the reaction MoOCl4* + SiCl3* → MoOCl3* + SiCl4* on Si-terminated hexagonal MoSi2(10-11) / rev-vdW-DF2 (remark: further bonds break past the saddle) / Mo-Cl bond length in the transition state (breaking bond) 3.32 Å / length of the forming Cl-Si bond in the transition state 2.40 Å / transition-state imaginary-mode wavenumber with immobile slab atoms, sign dropped 108 1/cm / net QTAIM charge on the adsorbate in the transition state -2.83 e / E_ZPE(TS) − E_ZPE(IS) -0.03 eV